Calculated properties

Within PBEsol+D3(BJ), AlAsO4 (P21) is found to have a theoretical largest gap near E_F of 4.421 eV and a theoretical highest occupied to lowest unoccupied eigenvalue gap of 4.421 eV.
The (100) surface plane of Sr2Au2Al (Fdd2) (8.1 Å film) was studied in LDA, where its density of states within about 0.2 eV of the Fermi energy equals 0.504 states/eV per atom.
Within PET-OMAD-S (machine-learned potential), Na2LaSbTeS3 (Pm) (remark: doubtful: the cell and its end members may not have kept one structure) is found to have a formation energy referenced to the P2/m phases of Na2LaSbTe4 and Na2LaSbS4 of -7.154 meV atom⁻¹.
SrCa3AgPd3 (Pmm2) was studied in GGA-PBEsol (remark: doubtful), where its formation energy referenced to the P4/mmm phases of SrCa3Pd4 and SrCa3Ag4 equals -12.10 meV atom⁻¹.
CuFeCl3Br (P1) was studied in PBEsol+U, where its largest on-site spin moment equals 4.082 Bohr magnetons.
C(O) in Ca6In2O (Fm-3m) (1 in 4) was studied in r²SCAN (remark: doubtful), where its density of states within about 0.4 eV of the Fermi energy equals 0.727 states/eV per atom.
Within r²SCAN+SOC, Cd substituting for Au in LaAuCu4 (F-43m) (1 in 4) (remark: doubtful: it includes the strain energy of another functional's geometry) is found to have an energy of substitution of 0.54 eV.
Neutral V(Ge) in GeSeTe (C2) (36-atom cell, from the pure elements) was studied in optPBE-vdW (remark: doubtful: it includes the strain energy of another functional's geometry), where its formation energy E_f equals 1.14 eV.
Ca(Y) in YGaAl6N8 (P-42m) (1 in 4) was studied in GGA-PBEsol, where its net μ_spin per cell equals 1 Bohr magnetons and its largest on-site spin moment equals 0.116 Bohr magnetons.
Cu substituting for Pt in LaPt4Zn (F-43m) (1 in 16) was studied in r²SCAN+rVV10, where its density of states within about 0.4 eV of the Fermi energy equals 0.352 states/eV per atom.
A neutral Ga vacancy in Ba2PtGa (R3m) (28-atom cell) was studied in HISS, where its density of states within about 0.4 eV of the Fermi energy equals 0.740 states/eV per atom.
The (110) surface plane of CaIn3Bi2 (C2/c) (11.2 Å film) was studied in WC (remark: doubtful: it includes the strain energy of another functional's geometry), where its E_surf equals 0.47 J/m2.
Neutral Cu(i) in BaFeS2O8 (P-3) (36-atom cell, from the pure elements) was studied in r²SCAN+rVV10 (remark: doubtful: it includes the strain energy of another functional's geometry), where its formation energy E_f equals 3.00 eV.
Within WC, Rb2NiCl5 (I4mm) (remark: doubtful: it includes the strain energy of another functional's geometry) is found to have a formation energy of -1.31 eV atom⁻¹.
A freestanding sheet of CrSb3S8 (R-3m) (2 layers) was studied in vdW-DF-C09, where its energy of cleavage equals 0.39 J/m2.
Within PET-OMat-S (machine-learned potential), Mg3HgTe4 (P-43m) is found to have a polycrystalline P-wave velocity of 3.240 km/s, a shear sound speed (polycrystalline) of 1.529 km/s and an elastic Debye temperature θ_D of 156.4 K.
Within r²SCAN, the (11-20) surface plane of RbLaSe2 (R-3m) (4.4 Å film) is found to have an E_surf of 0.48 J/m2.
A freestanding sheet of InGeS3 was studied in HSE, where its ionization potential equals 6.90 eV.
Ag2BaFeV2O8 (P-3m1) was studied in GGA-PBEsol, where its magnetic moment per atom equals 0.29 μ_B/atom.
Within HSEsol, the (010) surface of SrVO3 (P21/m) (7.9 Å film) is found to have a theoretical bandgap energy of 2.93 eV.
The (100) surface plane of beta-NaFeO2-type MgSnN2 (11.8 Å film) was studied in GGA-PBEsol, where its electron affinity (EA) equals 4.49 eV.
Within PBEsol+DMFT, Ti(Mn) in Cu3Au-type MnPt3 (1 in 8) is found to have a largest paramagnetic-state d-shell local moment at long times of 3.900 Bohr magnetons and a largest instantaneous d-shell magnetic moment of 4.012 Bohr magnetons.
W(Zr) in Co2ZrSi2 (I4/mmm) (1 in 5) was studied in GGA-PBEsol, where its density of states within about 0.4 eV of the Fermi energy equals 0.576 states/eV per atom.
Within HSE, N(C) in Y6In2C (Fm-3m) (1 in 4) is found to have a density of states within about 0.4 eV of the Fermi energy of 0.623 states/eV per atom.
V8Al (I4/mmm) was studied in OFR2, where its density of states within about 0.2 eV of the Fermi energy equals 1.348 states/eV per atom.
A (100)-oriented slab of NbRh5 (about 8 Å thick, with Hf for the outermost Nb) was studied in rMS-RPBEl, where its density of states within about 0.2 eV of the Fermi energy equals 1.257 states/eV per atom.
Within GGA-PBEsol, Pb substituting for In in a sheet of InGaSeTe (1 in 9) (remark: doubtful) is found to have a net μ_spin per cell of 0.500 Bohr magnetons and a largest on-site spin moment of 0.079 Bohr magnetons.
The (11-20) surface plane of ordered Cd0.6Zn0.4S0.4Te0.6 (R3m) (4.3 Å film) was studied in r²SCAN, where its E_surf equals 0.19 J/m2.
Within HSE, the (110) surface plane of TaPtZn2 (P4mm) (4.0 Å film) (remark: doubtful) is found to have a density of states within about 0.2 eV of the Fermi energy of 0.541 states/eV per atom.
Within MACE-MPA-0 (machine-learned potential), the (100) surface plane of BaUTe4 (C2/m) (12.3 Å film) is found to have an E_surf of 0.35 J/m2.
The (100) surface of Mn3Co4Ga (I4/mmm) (7.9 Å film) was studied in r²SCAN+rVV10 (remark: doubtful: it includes the strain energy of another functional's geometry), where its E_surf equals 2.53 J/m2.
Neutral Te(Y) (next to 3 Se and 3 Te) in Y8PTe4Se3 (R-3m) (32-atom cell) was studied in GGA-PBEsol, where its density of states within about 0.4 eV of the Fermi energy equals 0.375 states/eV per atom.